Simulation summary

Calculations on YAs3Te6 (space group P2_1/m) with HSE06, with r2SCAN's spin-orbit correction yield a calculated bandgap of the PV cell absorber of 0.42 eV.